Q: What does PBEsol ΔSCF on r2SCAN+rVV10 geometries give for a C atom (bonded to 3 H and S) of intact adsorbed MeSH on clean Ru(0001) surface (adsorbed at a surface density of 0.99 × 10¹⁴ per cm²) (remark: its lab check passed, but had no case like this; at best metastable, as a reacted form is lower)?
A: The C 1s core-electron binding energy (CEBE) from E_F on a scale anchored to one measured line is 284.90 eV.

Q: What does HSE06 ΔSCF on r2SCAN+rVV10 geometries give for a C atom (bonded to 2 C and S) of intact adsorbed PhSH on amorphous HfO2 with 6.7 OH per nm² (coverage 0.84 per nm²) (remark: its lab check passed, but had no case like this; one small patch, and a learned potential made the glass)?
A: The C 1s BE (vs. E_vac of the adsorbate-free surface, one-point calibration to experiment) is 290.58 eV.

Task: estimate the PBEsol ΔSCF on r2SCAN+rVV10 geometries result for a C atom (bonded to 3 H and N; one of 8 alike) of intact adsorbed Hf(NMe2)4 on pristine am-InGaZnO4 surface (adsorbed at a surface density of 0.86 × 10¹⁴ per cm²) (remark: its lab check passed, but had no case like this; one small patch, and a learned potential made the glass; partly dissociated, with a bond stretched by over 18%).
Answer: C 1s BE (vs. E_vac of the adsorbate-free surface, one-point calibration to experiment) 291.44 eV

Task: estimate the r2SCAN ΔSCF on r2SCAN+rVV10 geometries result for a C atom (in C4H10AlO; bonded to H, O and 2 C) of the adsorbed product of the step O-H* + AlMe2(OiPr) → O-AlMe(OiPr)* + CH4 on α-cristobalite SiO2(101) with 4.9 single silanols per nm² (coverage 0.61 per nm²) (remark: its lab check passed, but had no case like this; the product may have lower forms).
Answer: C 1s BE (vs. E_vac of the adsorbate-free surface, one-point calibration to experiment) 291.72 eV

Q: What does PBEsol ΔSCF on r2SCAN+rVV10 geometries give for a C atom (in C3H6O2; bonded to 3 H and C) of reacted EtCOOH (inserted into a surface Si-Si bond) on Si(100)-(2×1), with one OH and one H on each dimer, and every OH on the same side of the row (coverage 0.85 per nm²) (remark: other products may be lower)?
A: The C 1s BE (vs. E_vac of the adsorbate-free surface, one-point calibration to experiment) is 289.29 eV.

Task: estimate the RPBE ΔSCF on r2SCAN+rVV10 geometries result for a C atom (in CH3Zn; bonded to 3 H and Zn) of reacted ZnMe2 (split into CH3Zn (on Ru) and CH3 (on Al and Ru)) on bare RuAl (110) substrate (adsorbed at a surface density of 1.00 × 10¹⁴ per cm²) (remark: its lab check passed, but had no case like this; other products may be lower).
Answer: C 1s core-electron binding energy (CEBE) from E_F on a scale anchored to one measured line 283.07 eV

Q: What does r2SCAN ΔSCF on r2SCAN+rVV10 geometries give for a surface C atom (bonded to H and 3 Si; level with the surface's top heavy atom; one of 12 alike) of fully H-covered 4H-SiC(000-1) (one adatom on each surface C site)?
A: The C 1s binding energy (referenced to the vacuum level, calibrated to one measured line) is 286.50 eV, the carbon 1s core-electron binding energy shift (ΔCEBE) from the same level in the substrate is 0.62 eV, the ΔBE_initial(C 1s) vs. substrate peak is 0.22 eV and the relaxation contribution to the C 1s chemical shift with respect to the substrate peak is 0.40 eV.

Q: What does r2SCAN ΔSCF on r2SCAN+rVV10 geometries give for a C atom (bonded to 3 H and C; C-C 1.53 Å; the 2nd highest in binding energy of 3 such; one of 3 alike) of gaseous N,N'-di-tert-butylacetamidine (HtBu-amd) (one molecule in free space)?
A: The C 1s binding energy (referenced to the vacuum level, calibrated to one measured line) is 289.90 eV, the C 1s core-level shift with respect to C bound to 4 H atoms in gaseous CH4 is -0.94 eV, the C 1s BE shift, initial-state part (reference: C bonded to 4 H in gas-phase CH4) is 0.00 eV and the final-state contribution to the C 1s core-level shift relative to C bonded to 4 H in gas-phase CH4 is -0.94 eV.

Task: estimate the HSE06 ΔSCF on r2SCAN+rVV10 geometries result for a C atom (bonded to 3 H and C; one of 9 alike) of gaseous tris(tert-butyl)aluminium (Al(tBu)3) (isolated molecule) (remark: its lab check passed, but lacked some of these elements).
Answer: C 1s binding energy (referenced to the vacuum level, calibrated to one measured line) 290.06 eV and C 1s core-level shift with respect to C bound to 4 H atoms in gaseous CH4 -0.78 eV

Q: What does HSE06 ΔSCF on r2SCAN+rVV10 geometries give for a C atom (in C2H5S; bonded to 2 H, C and S) of reacted EtSH (split into C2H5S (on Zr) and H (on O)) on hydroxylated monoclinic ZrO2(-111) surface (4.5 bridging OH/nm²) (adsorbed at a surface density of 0.75 × 10¹⁴ per cm²) (remark: its lab check passed, but had no case like this; other products may be lower)?
A: The C 1s BE (vs. E_vac of the adsorbate-free surface, one-point calibration to experiment) is 289.64 eV.

Task: estimate the HSE06 ΔSCF on r2SCAN+rVV10 geometries result for a C atom (bonded to H and 3 C; one of 3 alike) of gaseous tris(isopropylcyclopentadienyl)lanthanum (La(iPrCp)3) (one molecule in free space) (remark: its lab check passed, but lacked some of these elements).
Answer: C 1s binding energy (referenced to the vacuum level, calibrated to one measured line) 290.62 eV and C 1s core-level shift with respect to C bound to 4 H atoms in gaseous CH4 -0.22 eV

Task: estimate the r2SCAN ΔSCF on r2SCAN+rVV10 geometries result for a C atom (bonded to O and Co, and to Si and Ti of the surface) of intact adsorbed CoCp(CO)2 on clean (001)-oriented C54 TiSi2 surface (adsorbed at a surface density of 0.64 × 10¹⁴ per cm²) (remark: its lab check passed, but had no case like this; the thin slab distorts; the surface is metastable, as it has a lower form; at best metastable, as a reacted form is lower; a bond of the surface opens).
Answer: C 1s core-electron binding energy (CEBE) from E_F on a scale anchored to one measured line 285.13 eV

Q: What does HSE06 ΔSCF on r2SCAN+rVV10 geometries give for a C atom (bonded to O and 3 C; one of 2 alike) of gaseous bis(1-dimethylamino-2-methyl-2-propoxo)nickel (Ni(dmamp)2) (one molecule in free space) (remark: its lab check passed, but lacked some of these elements)?
A: The C 1s binding energy (referenced to the vacuum level, calibrated to one measured line) is 291.12 eV and the C 1s core-level shift with respect to C bound to 4 H atoms in gaseous CH4 is 0.28 eV.

Task: estimate the PBEsol ΔSCF on r2SCAN+rVV10 geometries result for a C atom (in C4H10AlO; bonded to 3 H and Al) of reacted AlMe2(OiPr) (split into C4H10AlFO (with F from the slab, on F) and CH3 (on Si)) on β-Si3N4(0001) with 6.0 F and 6.0 NH per nm² (coverage 0.67 per nm²) (remark: its lab check passed, but had no case like this; other products may be lower).
Answer: C 1s BE (vs. E_vac of the adsorbate-free surface, one-point calibration to experiment) 288.92 eV

Q: What does RPBE ΔSCF on r2SCAN+rVV10 geometries give for a C atom (bonded to O and Co, and to Rh of the surface; one of 2 alike) of intact adsorbed CoCp(CO)2 on clean Rh(111) surface (adsorbed at a surface density of 1.01 × 10¹⁴ per cm²) (remark: its lab check passed, but had no case like this; at best metastable, as a reacted form is lower)?
A: The C 1s core-electron binding energy (CEBE) from E_F on a scale anchored to one measured line is 285.53 eV.

Task: estimate the PBEsol ΔSCF on r2SCAN+rVV10 geometries result for a C atom (bonded to H, O and 2 C) of intact adsorbed iPrOH on clean W(110) surface (adsorbed at a surface density of 0.88 × 10¹⁴ per cm²) (remark: its lab check passed, but had no case like this).
Answer: C 1s core-electron binding energy (CEBE) from E_F on a scale anchored to one measured line 286.78 eV